Computed values

r2SCAN+rVV10 predicts that monoclinic AlBr₃H₂S in P2₁, monoclinic has a formation enthalpy of -0.82 eV atom⁻¹.
r2SCAN meta-GGA gives the (001) surface of CoFe2Se2S in Pmmn an E_surf of 0.05 J/m2.
r2SCAN+rVV10 predicts that monoclinic Al₂CuNaTe₄ in C2/m, monoclinic has a calculated energy gap of 1.51 eV.
r2SCAN+rVV10 gives the (101) surface of tetragonal WSi2 in I4/mmm an E_vac − E_F of 5.18 eV. When WSi2 (I4/mmm) is measured, the work function is 4.62 eV.
r2SCAN meta-GGA predicts that the (0001) face of trigonal Bi₂Mg₂Th in P-3m1, trigonal has an E_surf of 0.39 J/m2.
r2SCAN+rVV10 gives monoclinic Bi₂O₅Te in C2, monoclinic a total magnetic moment per atom of 0.00 μ_B/atom.
DFT-LDA gives hexagonal MoU₄W in P6/mmm, hexagonal a calculated density of 19.58 g cm⁻³, an energy relative to the most stable decomposition products of 58 meV atom⁻¹ and an electronic density of states at the Fermi level N(E_F) of 1.38 per eV per atom.
r2SCAN meta-GGA gives hexagonal AsCdInMgSe₂ in P6₃mc, hexagonal a calculated density of 4.80 g cm⁻³, an energy relative to the most stable decomposition products of 18 meV atom⁻¹ and an E_coh of 3.04 eV atom⁻¹.
r2SCAN, harmonic predicts that tetragonal Lu₂N₄Ta₃ in I4/mmm, tetragonal has a maximum phonon wavenumber at the r2SCAN level of 690 1/cm, a softest cell-doubling zone-boundary phonon in r2SCAN (imaginary frequencies given as negative) of 21 1/cm and an upper bound of the lowest-frequency phonon gap divided by its lower bound (r²SCAN calculation, 1 without a gap) of 1.29.
r2SCAN+U predicts that orthorhombic O₃V₂ in Ibca, orthorhombic has a calculated density of 4.78 g cm⁻³ and an energy relative to the most stable decomposition products of -46 meV atom⁻¹. Experimentally, O3V2 (corundum type, R-3c) has a density of 4.95 g/cm³.
r2SCAN+rVV10 predicts that the (103) face of tetragonal GeTe₃ in P4/mmm, tetragonal (remark: perhaps lowered by a distortion) has an E_surf of 0.27 J/m2.
r2SCAN meta-GGA predicts that trigonal Ge₃O₈Si in P3₂, trigonal has a bulk modulus K of 42 GPa.